Q: What does HSE06 on r2SCAN geometries give for heavily oxygen-doped GaN (P63mc, 6.25% of the nitrogen replaced, 2.7×10²¹ dopant atoms/cm³) (periodic array of neutral dopants, at the undoped r2SCAN lattice, no spin-orbit coupling) (remark: this method missed its lab check)?
A: The calculated Δ(E_C − E_V) of the pristine host with the same density n of jellium-compensated electrons is -0.260 eV, the increase in the optical gap ΔE_g,opt (undoped host, equal electron density in jellium) is 2.071 eV, the m*_e,opt of the undoped host at matched carrier density with jellium compensation is 0.590 mₑ and the unscreened plasma energy ħω_p of the undoped host at the same electron density in jellium is 2.53 eV.

Task: estimate the TASK on r2SCAN geometries result for Si3Ge (P-4m2) with Al on 0.694% of the Si sites (2.5×10²⁰ cm⁻³) (ordered alloy, periodic array of neutral dopants, site beside 2 Si and 2 Ge, at the undoped r2SCAN lattice, site symmetry mm2, no spin-orbit coupling) (remark: the same calculation in HSE06 missed its lab check; another form is close in energy, and other methods may prefer it).
Answer: calculated ΔE_g (undoped host, same hole density, jellium background) 0.006 eV, m*_h,opt of the undoped host at matched carrier density with jellium compensation 0.287 mₑ and unscreened plasma energy E_p of the host crystal with the same hole density compensated by jellium instead of dopant ions 1.10 eV

Task: estimate the HSE06 on r2SCAN geometries result for 4H-SiC:As (P63mc, [As] = 1.0×10²¹ cm⁻³, 2.08% of C sites) (periodic array of neutral dopants, site beside 4 Si (hexagonal), at the undoped r2SCAN lattice, site symmetry 3m, no spin-orbit coupling) (remark: this method missed its lab check; another form is close in energy, and other methods may prefer it).
Answer: calculated Δ(E_C − E_V) of the pristine host with the same density n of jellium-compensated electrons -0.034 eV, m*_e,opt of the undoped host at matched carrier density with jellium compensation 0.416 mₑ and unscreened plasma energy ħω_p of the undoped host at the same electron density in jellium 1.83 eV

Task: estimate the HSE06 on r2SCAN geometries result for C2/m β-Ga₂O₃ with 8.33% Ge-for-Ga substitution (3.2×10²¹ dopants per cm³) (periodic array of neutral dopants, site beside 4 O, at the undoped r2SCAN lattice, site symmetry m, no spin-orbit coupling) (remark: this method missed its lab check; another form is close in energy, and other methods may prefer it).
Answer: calculated Δ(E_C − E_V) of the pristine host with the same density n of jellium-compensated electrons -0.297 eV, increase in the optical gap ΔE_g,opt (undoped host, equal electron density in jellium) 1.768 eV, m*_e,opt of the undoped host at matched carrier density with jellium compensation 0.539 mₑ and unscreened plasma energy ħω_p of the undoped host at the same electron density in jellium 2.85 eV

Task: estimate the HSE06 on r2SCAN geometries result for antimony-doped R3m InGaZnO₄ with a dopant concentration of 1.4×10²¹ cm⁻³ (11.1% of the zinc sites) (crystal with Ga and Zn in separate layers, periodic array of neutral dopants, at the undoped r2SCAN lattice, no spin-orbit coupling) (remark: this method missed its lab check).
Answer: calculated Δ(E_C − E_V) of the pristine host with the same density n of jellium-compensated electrons -0.130 eV, increase in the optical gap ΔE_g,opt (undoped host, equal electron density in jellium) 1.257 eV, m*_e,opt of the undoped host at matched carrier density with jellium compensation 0.443 mₑ and unscreened plasma energy ħω_p of the undoped host at the same electron density in jellium 2.06 eV

Task: estimate the LAK on r2SCAN+rVV10 geometries result for hexagonal MoSe₂ (2H, P63/mmc) with 12.5% Re occupancy of the Mo site (2.0×10²¹ Re atoms/cm³) (bulk layered crystal, periodic array of neutral dopants, at the undoped r2SCAN+rVV10 lattice, no spin-orbit coupling) (remark: the same calculation in HSE06 missed its lab check).
Answer: calculated Δ(E_C − E_V) of the pristine host with the same density n of jellium-compensated electrons -0.002 eV

Q: What does LAK on r2SCAN geometries give for InGaZnO4 (R3m) with Ti on 4% of the Ga sites (4.9×10²⁰ cm⁻³) (crystal with Ga and Zn in separate layers, periodic array of neutral dopants, at the undoped r2SCAN lattice, no spin-orbit coupling) (remark: the same calculation in HSE06 missed its lab check)?
A: The calculated Δ(E_C − E_V) of the pristine host with the same density n of jellium-compensated electrons is 0.006 eV, the increase in the optical gap ΔE_g,opt (undoped host, equal electron density in jellium) is 0.773 eV, the m*_e,opt of the undoped host at matched carrier density with jellium compensation is 0.359 mₑ and the unscreened plasma energy ħω_p of the undoped host at the same electron density in jellium is 1.37 eV.

Task: estimate the r2SCAN result for Si-substituted R3m InGaZnO₄ (In-site fraction 6.25%, dopant density 7.7×10²⁰ cm⁻³) (crystal with Ga and Zn in separate layers, periodic array of neutral dopants, at the undoped r2SCAN lattice, no spin-orbit coupling) (remark: the same calculation in HSE06 missed its lab check).
Answer: calculated Δ(E_C − E_V) of the pristine host with the same density n of jellium-compensated electrons -0.001 eV, increase in the optical gap ΔE_g,opt (undoped host, equal electron density in jellium) 1.007 eV, m*_e,opt of the undoped host at matched carrier density with jellium compensation 0.390 mₑ and unscreened plasma energy ħω_p of the undoped host at the same electron density in jellium 1.65 eV

Q: What does HSE06 on r2SCAN geometries give for heavily silicon-doped ZnO (P63mc, 6.25% of the zinc replaced, 2.6×10²¹ dopant atoms/cm³) (periodic array of neutral dopants, at the undoped r2SCAN lattice, no spin-orbit coupling) (remark: this method missed its lab check)?
A: The calculated Δ(E_C − E_V) of the pristine host with the same density n of jellium-compensated electrons is -0.489 eV, the increase in the optical gap ΔE_g,opt (undoped host, equal electron density in jellium) is 2.499 eV, the m*_e,opt of the undoped host at matched carrier density with jellium compensation is 0.632 mₑ and the unscreened plasma energy ħω_p of the undoped host at the same electron density in jellium is 3.40 eV.

Q: What does r2SCAN give for heavily germanium-doped ZnO (P63mc, 2.78% of the zinc replaced, 1.2×10²¹ dopant atoms/cm³) (periodic array of neutral dopants, at the undoped r2SCAN lattice, no spin-orbit coupling) (remark: the same calculation in HSE06 missed its lab check)?
A: The calculated Δ(E_C − E_V) of the pristine host with the same density n of jellium-compensated electrons is -0.050 eV, the increase in the optical gap ΔE_g,opt (undoped host, equal electron density in jellium) is 1.854 eV, the m*_e,opt of the undoped host at matched carrier density with jellium compensation is 0.565 mₑ and the unscreened plasma energy ħω_p of the undoped host at the same electron density in jellium is 2.40 eV.

Task: estimate the r2SCAN result for Hf-substituted R3m InGaZnO₄ (Ga-site fraction 4%, dopant density 4.9×10²⁰ cm⁻³) (crystal with Ga and Zn in separate layers, periodic array of neutral dopants, at the undoped r2SCAN lattice, no spin-orbit coupling) (remark: the same calculation in HSE06 missed its lab check).
Answer: calculated Δ(E_C − E_V) of the pristine host with the same density n of jellium-compensated electrons -0.001 eV, increase in the optical gap ΔE_g,opt (undoped host, equal electron density in jellium) 0.795 eV, m*_e,opt of the undoped host at matched carrier density with jellium compensation 0.354 mₑ and unscreened plasma energy ħω_p of the undoped host at the same electron density in jellium 1.38 eV

Q: What does r2SCAN give for heavily doped InP (F-43m) with 3.12% substitution of In by Be ([Be] = 6.1×10²⁰ cm⁻³) (periodic array of neutral dopants, at the undoped r2SCAN+rVV10 lattice, no spin-orbit coupling) (remark: the same calculation in HSE06 missed its lab check)?
A: The calculated ΔE_g (undoped host, same hole density, jellium background) is 0.012 eV, the increase in the optical gap ΔE_g,opt (undoped host, equal hole density in jellium) is 0.336 eV, the m*_h,opt of the undoped host at matched carrier density with jellium compensation is 0.515 mₑ and the unscreened plasma energy E_p of the host crystal with the same hole density compensated by jellium instead of dopant ions is 1.28 eV.

Task: estimate the HSE06 on r2SCAN geometries result for heavily gallium-doped ZnO (P63mc, 2.78% of the zinc replaced, 1.2×10²¹ dopant atoms/cm³) (periodic array of neutral dopants, at the undoped r2SCAN lattice, no spin-orbit coupling) (remark: this method missed its lab check).
Answer: calculated Δ(E_C − E_V) of the pristine host with the same density n of jellium-compensated electrons -0.136 eV, increase in the optical gap ΔE_g,opt (undoped host, equal electron density in jellium) 1.223 eV, m*_e,opt of the undoped host at matched carrier density with jellium compensation 0.437 mₑ and unscreened plasma energy ħω_p of the undoped host at the same electron density in jellium 1.93 eV

Q: What does r2SCAN give for silicon-doped R3m InGaZnO₄ with a dopant concentration of 3.1×10²¹ cm⁻³ (25% of the zinc sites) (crystal with Ga and Zn in separate layers, periodic array of neutral dopants, at the undoped r2SCAN lattice, no spin-orbit coupling) (remark: the same calculation in HSE06 missed its lab check)?
A: The calculated Δ(E_C − E_V) of the pristine host with the same density n of jellium-compensated electrons is -0.028 eV, the increase in the optical gap ΔE_g,opt (undoped host, equal electron density in jellium) is 2.698 eV, the m*_e,opt of the undoped host at matched carrier density with jellium compensation is 0.786 mₑ and the unscreened plasma energy ħω_p of the undoped host at the same electron density in jellium is 3.28 eV.

Q: What does HSE06 on r2SCAN geometries give for SiGe (F-43m) with Ga on 3.12% of the Si sites (7.3×10²⁰ cm⁻³) (ordered alloy, periodic array of neutral dopants, at the undoped r2SCAN lattice, no spin-orbit coupling) (remark: this method missed its lab check)?
A: The calculated ΔE_g (undoped host, same hole density, jellium background) is -0.006 eV, the m*_h,opt of the undoped host at matched carrier density with jellium compensation is 0.321 mₑ and the unscreened plasma energy E_p of the host crystal with the same hole density compensated by jellium instead of dopant ions is 1.77 eV.

Task: estimate the r2SCAN result for heavily doped SiGe (F-43m) with 0.926% substitution of Si by In ([In] = 2.2×10²⁰ cm⁻³) (ordered alloy, periodic array of neutral dopants, at the undoped r2SCAN lattice, no spin-orbit coupling) (remark: the same calculation in HSE06 missed its lab check).
Answer: calculated ΔE_g (undoped host, same hole density, jellium background) 0.005 eV, m*_h,opt of the undoped host at matched carrier density with jellium compensation 0.288 mₑ and unscreened plasma energy E_p of the host crystal with the same hole density compensated by jellium instead of dopant ions 1.02 eV

Q: What does r2SCAN give for Si₃Ge (P-4m2) with 4.17% P occupancy of the Si sites (dopant density 1.5×10²¹ cm⁻³) (ordered alloy, periodic array of neutral dopants, site beside 4 Si, at the undoped r2SCAN lattice, site symmetry -42m, no spin-orbit coupling) (remark: the same calculation in HSE06 missed its lab check; another form is close in energy, and other methods may prefer it)?
A: The calculated Δ(E_C − E_V) of the pristine host with the same density n of jellium-compensated electrons is -0.006 eV.

Q: What does TASK on r2SCAN geometries give for silicon-doped R3m InGaZnO₄ with a dopant concentration of 1.4×10²¹ cm⁻³ (11.1% of the indium sites) (crystal with Ga and Zn in separate layers, periodic array of neutral dopants, at the undoped r2SCAN lattice, no spin-orbit coupling) (remark: the same calculation in HSE06 missed its lab check)?
A: The calculated Δ(E_C − E_V) of the pristine host with the same density n of jellium-compensated electrons is -0.034 eV, the increase in the optical gap ΔE_g,opt (undoped host, equal electron density in jellium) is 1.243 eV, the m*_e,opt of the undoped host at matched carrier density with jellium compensation is 0.473 mₑ and the unscreened plasma energy ħω_p of the undoped host at the same electron density in jellium is 1.99 eV.

Q: What does HSE06 on r2SCAN geometries give for GaAs (F-43m) with C on 3.12% of the As sites (6.9×10²⁰ cm⁻³) (periodic array of neutral dopants, at the undoped r2SCAN lattice, no spin-orbit coupling) (remark: this method missed its lab check)?
A: The calculated ΔE_g (undoped host, same hole density, jellium background) is -0.017 eV, the increase in the optical gap ΔE_g,opt (undoped host, equal hole density in jellium) is 0.424 eV, the m*_h,opt of the undoped host at matched carrier density with jellium compensation is 0.401 mₑ and the unscreened plasma energy E_p of the host crystal with the same hole density compensated by jellium instead of dopant ions is 1.54 eV.

Q: What does HSE06 on r2SCAN geometries give for heavily titanium-doped ZnO (P63mc, 6.25% of the zinc replaced, 2.6×10²¹ dopant atoms/cm³) (periodic array of neutral dopants, at the undoped r2SCAN lattice, no spin-orbit coupling) (remark: this method missed its lab check)?
A: The calculated Δ(E_C − E_V) of the pristine host with the same density n of jellium-compensated electrons is -0.273 eV, the increase in the optical gap ΔE_g,opt (undoped host, equal electron density in jellium) is 1.819 eV, the m*_e,opt of the undoped host at matched carrier density with jellium compensation is 0.531 mₑ and the unscreened plasma energy ħω_p of the undoped host at the same electron density in jellium is 2.62 eV.

Q: What does HSE06 on r2SCAN geometries give for InP (F-43m) with a substitutional selenium concentration of 1.2×10²¹ cm⁻³ (6.25% of the phosphorus sublattice) (periodic array of neutral dopants, at the undoped r2SCAN+rVV10 lattice, no spin-orbit coupling) (remark: this method missed its lab check)?
A: The calculated Δ(E_C − E_V) of the pristine host with the same density n of jellium-compensated electrons is -0.054 eV.

Q: What does TASK on r2SCAN geometries give for GaAs (F-43m) with a substitutional germanium concentration of 1.4×10²¹ cm⁻³ (6.25% of the arsenic sublattice) (periodic array of neutral dopants, at the undoped r2SCAN lattice, no spin-orbit coupling) (remark: the same calculation in HSE06 missed its lab check)?
A: The calculated ΔE_g (undoped host, same hole density, jellium background) is 0.013 eV, the increase in the optical gap ΔE_g,opt (undoped host, equal hole density in jellium) is 0.648 eV, the m*_h,opt of the undoped host at matched carrier density with jellium compensation is 0.429 mₑ and the unscreened plasma energy E_p of the host crystal with the same hole density compensated by jellium instead of dopant ions is 2.10 eV.

Task: estimate the r2SCAN result for GaN:Se (P6_3mc, N_Se = 6.1×10²⁰ cm⁻³, substitutional on 1.39% of the N sublattice) (periodic array of neutral dopants, at the undoped r2SCAN lattice, no spin-orbit coupling) (remark: the same calculation in HSE06 missed its lab check).
Answer: calculated Δ(E_C − E_V) of the pristine host with the same density n of jellium-compensated electrons -0.012 eV, increase in the optical gap ΔE_g,opt (undoped host, equal electron density in jellium) 1.079 eV, m*_e,opt of the undoped host at matched carrier density with jellium compensation 0.370 mₑ and unscreened plasma energy ħω_p of the undoped host at the same electron density in jellium 1.51 eV

Task: estimate the HSE06 on r2SCAN geometries result for 3C-SiC (F-43m) containing 1.8×10²¹ cm⁻³ of substitutional B_Si (3.7% of the Si sublattice) (periodic array of neutral dopants, at the undoped r2SCAN lattice, no spin-orbit coupling) (remark: this method missed its lab check).
Answer: calculated ΔE_g (undoped host, same hole density, jellium background) -0.016 eV, m*_h,opt of the undoped host at matched carrier density with jellium compensation 0.676 mₑ and unscreened plasma energy E_p of the host crystal with the same hole density compensated by jellium instead of dopant ions 1.91 eV

Task: estimate the TASK on r2SCAN+rVV10 geometries result for 2H-WS2 (P63/mmc) with P on 6.25% of the S sites (2.3×10²¹ cm⁻³) (bulk layered crystal, periodic array of neutral dopants, at the undoped r2SCAN+rVV10 lattice, no spin-orbit coupling) (remark: the same calculation in HSE06 missed its lab check).
Answer: calculated ΔE_g (undoped host, same hole density, jellium background) 0.011 eV, m*_h,opt of the undoped host at matched carrier density with jellium compensation 0.839 mₑ and unscreened plasma energy E_p of the host crystal with the same hole density compensated by jellium instead of dopant ions 1.94 eV

Q: What does TASK on r2SCAN geometries give for Si₃Ge in the P-4m2 structure with 3.12% substitution of Ge by Al (3.8×10²⁰ cm⁻³) (ordered alloy, periodic array of neutral dopants, at the undoped r2SCAN lattice, no spin-orbit coupling) (remark: the same calculation in HSE06 missed its lab check)?
A: The calculated ΔE_g (undoped host, same hole density, jellium background) is 0.008 eV, the m*_h,opt of the undoped host at matched carrier density with jellium compensation is 0.295 mₑ and the unscreened plasma energy E_p of the host crystal with the same hole density compensated by jellium instead of dopant ions is 1.33 eV.

Q: What does HSE06 on r2SCAN geometries give for In2O3 (Ia-3) with Sn on 6.25% of the In sites (1.9×10²¹ cm⁻³) (periodic array of neutral dopants, site beside 6 O, at the undoped r2SCAN lattice, site symmetry -3, no spin-orbit coupling) (remark: this method missed its lab check; another form is close in energy, and other methods may prefer it)?
A: The calculated Δ(E_C − E_V) of the pristine host with the same density n of jellium-compensated electrons is -0.203 eV, the increase in the optical gap ΔE_g,opt (undoped host, equal electron density in jellium) is 1.597 eV, the m*_e,opt of the undoped host at matched carrier density with jellium compensation is 0.428 mₑ and the unscreened plasma energy ħω_p of the undoped host at the same electron density in jellium is 2.48 eV.

Task: estimate the r2SCAN result for 4H-SiC:Al (P63mc, [Al] = 3.0×10²¹ cm⁻³, 6.25% of Si sites) (periodic array of neutral dopants, site beside 4 C (hexagonal), at the undoped r2SCAN lattice, site symmetry 3m, no spin-orbit coupling) (remark: the same calculation in HSE06 missed its lab check; another form is close in energy, and other methods may prefer it).
Answer: calculated ΔE_g (undoped host, same hole density, jellium background) 0.074 eV, m*_h,opt of the undoped host at matched carrier density with jellium compensation 1.14 mₑ and unscreened plasma energy E_p of the host crystal with the same hole density compensated by jellium instead of dopant ions 1.91 eV

Task: estimate the TASK on r2SCAN geometries result for In₂O₃:Sn (Ia-3, [Sn] = 4.8×10²⁰ cm⁻³, 1.56% of In sites) (periodic array of neutral dopants, site beside 6 O, at the undoped r2SCAN lattice, site symmetry -3, no spin-orbit coupling) (remark: the same calculation in HSE06 missed its lab check; another form is close in energy, and other methods may prefer it).
Answer: calculated Δ(E_C − E_V) of the pristine host with the same density n of jellium-compensated electrons -0.025 eV, increase in the optical gap ΔE_g,opt (undoped host, equal electron density in jellium) 0.746 eV, m*_e,opt of the undoped host at matched carrier density with jellium compensation 0.344 mₑ and unscreened plasma energy ħω_p of the undoped host at the same electron density in jellium 1.38 eV

Task: estimate the LAK on r2SCAN geometries result for heavily doped SiGe (F-43m) with 1.56% substitution of Ge by P ([P] = 3.7×10²⁰ cm⁻³) (ordered alloy, periodic array of neutral dopants, at the undoped r2SCAN lattice, no spin-orbit coupling) (remark: the same calculation in HSE06 missed its lab check).
Answer: calculated Δ(E_C − E_V) of the pristine host with the same density n of jellium-compensated electrons -0.001 eV, m*_e,opt of the undoped host at matched carrier density with jellium compensation 0.338 mₑ and unscreened plasma energy ħω_p of the undoped host at the same electron density in jellium 1.22 eV

Q: What does r2SCAN give for ZnO:In (P6_3mc, N_In = 8.8×10²⁰ cm⁻³, substitutional on 2.08% of the Zn sublattice) (periodic array of neutral dopants, at the undoped r2SCAN lattice, no spin-orbit coupling) (remark: the same calculation in HSE06 missed its lab check)?
A: The calculated Δ(E_C − E_V) of the pristine host with the same density n of jellium-compensated electrons is -0.018 eV, the increase in the optical gap ΔE_g,opt (undoped host, equal electron density in jellium) is 1.162 eV, the m*_e,opt of the undoped host at matched carrier density with jellium compensation is 0.437 mₑ and the unscreened plasma energy ħω_p of the undoped host at the same electron density in jellium is 1.67 eV.

Q: What does HSE06 on r2SCAN geometries give for Si₃Ge in the P-4m2 structure with 4.17% In occupancy of the Si sublattice (1.5×10²¹ cm⁻³) (ordered alloy, periodic array of neutral dopants, site beside 2 Si and 2 Ge, at the undoped r2SCAN lattice, site symmetry mm2, no spin-orbit coupling) (remark: this method missed its lab check; another form is close in energy, and other methods may prefer it)?
A: The calculated ΔE_g (undoped host, same hole density, jellium background) is -0.002 eV, the m*_h,opt of the undoped host at matched carrier density with jellium compensation is 0.374 mₑ and the unscreened plasma energy E_p of the host crystal with the same hole density compensated by jellium instead of dopant ions is 2.36 eV.